formula & space group & system & functional & remark & result \\
\hline
RuAl12 & Im-3 & (001) surface, 11.2 Å film & DFT-PBEsol & - & density of states within about 0.2 eV of the Fermi energy 0.375 states/eV per atom \\
CaTcF6 & Fm-3m & (110) facet, 8.8 Å film & DFT (LDA) & - & density of states within about 0.2 eV of the Fermi energy 1.835 states/eV per atom \\
CoPt3 & I4/mmm & - & DFT-PBEsol & - & density of states within about 0.2 eV of the Fermi energy 1.269 states/eV per atom; average Fermi velocity 3.217 10⁵ m/s; spin polarization near the Fermi level -19.72 %; shear modulus (VRH average) 103.2 GPa; isotropic Young's modulus in the Voigt–Reuss–Hill (VRH) scheme 274.2 GPa; elastic stiffness c11 360.0 GPa \\
VIr2Zn & P4/mmm & - & r2SCAN+SOC & - & density of states within about 0.2 eV of the Fermi energy 0.755 states/eV per atom; average Fermi velocity 4.549 10⁵ m/s \\
MgIr8 & I4/mmm & (100) facet, 8.2 Å film & HSEsol & - & density of states within about 0.2 eV of the Fermi energy 0.823 states/eV per atom \\
SrZn2Al5 & Immm & - & DFT-HSE06 & - & density of states within about 0.2 eV of the Fermi energy 0.205 states/eV per atom \\
MgAgBi & F-43m & (110) facet, 7.0 Å film & DFT-PBEsol & doubtful & density of states within about 0.2 eV of the Fermi energy 0.262 states/eV per atom \\
Ag4CuAl3 & P2/m & (110) facet, 7.4 Å film & DFT-r2SCAN & - & density of states within about 0.2 eV of the Fermi energy 0.325 states/eV per atom \\
HfCo2B2 & I4/mmm & (100) facet, 6.8 Å film & DFT-r2SCAN & - & density of states within about 0.2 eV of the Fermi energy 0.624 states/eV per atom \\
Ag8In3 & C2/m & (110) surface, 11.2 Å film & BEEF-vdW & - & density of states within about 0.2 eV of the Fermi energy 0.313 states/eV per atom \\
Sc3Se2S2 & C2/m & (110) facet, 7.0 Å film & WC & - & density of states within about 0.2 eV of the Fermi energy 0.357 states/eV per atom \\
Mg2Ir3Sb & - & slab model of the (10-10) surface, about 8 Å thick (on the ordered crystal's own axes), with In for the outermost Mg & DFT-r2SCAN & - & density of states within about 0.2 eV of the Fermi energy 0.344 states/eV per atom \\
LaCoAl & P21/c & (100) facet, 9.4 Å film & r2SCAN+rVV10 & - & density of states within about 0.2 eV of the Fermi energy 0.773 states/eV per atom \\
Ta3Mo & P21/m & - & mBEEF & - & density of states within about 0.2 eV of the Fermi energy 0.899 states/eV per atom \\
Co2PtNi & I4/mmm & (100) facet, 3.6 Å film & HSE12s & doubtful: the cells may be in different spin or electronic states, so their differences needn't come from the stated change & density of states within about 0.2 eV of the Fermi energy 0.255 states/eV per atom; spin polarization near the Fermi level -11.24 %; largest atomic spin magnetic moment 2.572 μ_B \\
Hf2Ti2VSe10 & C2/m & free-standing 2D crystal, 2 layers & rVV10 & - & density of states within about 0.2 eV of the Fermi energy 0.370 states/eV per atom; spin polarization near the Fermi level 68.68 %; largest atomic spin magnetic moment 1.199 μ_B \\